Calculated properties

At the DFT-r2SCAN level, LiPtAl2 (Fm-3m) shows a crystal density of 7.69 g/cc, a formation energy with respect to competing phases of -23 meV/atom, a cohesive energy of the solid of 4.50 eV atom⁻¹ and an electronic DOS g(EF) of 0.23 per eV per atom.

At the DFT-HSE06 level, monoclinic Pt2SnO6 (P2_1/c, monoclinic) shows a magnetization M of 0.00 μB/atom.

At the r2SCAN+rVV10 level, Os3O8Br2 (I4/mmm) shows a shear modulus of elasticity of 61 GPa and a Young's modulus of 152 GPa.

According to r2SCAN+rVV10, wurtzite MgTe (temperature: 300) has a largest eigenvalue of κ_lat (r2SCAN, phonon BTE, T = 300 K) of 15.11 W/mK, a Tr(κL)/3 of the isotopically pure material at 300 K (BTE, r2SCAN functional) of 13.98 W/mK, a four-phonon scattering fraction for heat-carrying modes at 300 K from the Boltzmann transport equation with r2SCAN of 21.3 %, a cutoff MFP giving half of the total lattice thermal conductivity at 300 K by the BTE with the r2SCAN meta-GGA of 102.5 nm, a r2SCAN-BTE κl ∥ a at 300 K of 12.55 W/mK and a phonon thermal conductivity along b at 300 K from r²SCAN Boltzmann transport calculations of 12.55 W/mK.